HSE06 gives Cu substituting for Au (site 4 of 5) in MgAu14Al [P4/mmm] (1 in 28) a near-Fermi-level density of states (DOS, window half-width ≈ 0.4 eV) of 0.268 states/eV per atom.

HSE06 predicts that substitutional P on the N site (PN) in CaHfN2 [R-3m] (1 of 14 replaced) has a calculated largest energy gap near the Fermi level of 1.206 eV and a calculated energy gap between occupied and unoccupied states of 1.206 eV.

MS-PBEl predicts that the (110) surface of MnAuAg [I4mm] (11.8 Å film) (remark: doubtful) has a near-Fermi-level density of states (DOS, window half-width ≈ 0.2 eV) of 0.407 states/eV per atom.

r2SCAN+rVV10 gives a neutral vacant Ge site (VGe) (site 2 of 2) in Co2GeSi [R3] (32 atoms per supercell) (remark: doubtful: the moment doesn't fit the electron count, so bands are partly filled on this k-mesh) a total spin moment ms of the cell of 5.875 Bohr magnetons and a maximum site-projected spin moment of 0.748 Bohr magnetons.

BEEF-vdW gives Nb2WMo(1 1 0) [Fm-3m] (6.8 Å thick film) (remark: doubtful: it includes the strain energy of another functional's geometry) a surface energy σ of 2.86 J m-2.

HSE03 gives a free-standing 2D crystal of SiAsS [P-1] (layer count 4) (remark: doubtful: the cell may not be fully relaxed) an E_vac − E_CBM of 3.75 eV.

PBEsol gives a (101)-oriented film of Mg3RhAg2 (about 9 Å thick, orientation given in the ordered crystal's axes, with gold in place of the outermost silver) a vacuum work function of 3.98 eV.

r2SCAN gives bcc iron [Im-3m] a near-Fermi-level density of states (DOS, window half-width ≈ 0.4 eV) of 0.763 states/eV per atom, a spin polarization around the Fermi energy of -63.33 % and a maximum site-projected spin moment of 2.793 Bohr magnetons. Experimentally, it has an ordered moment of 2.2 μB (bcc, for Fe, 0 K, neutron diffraction).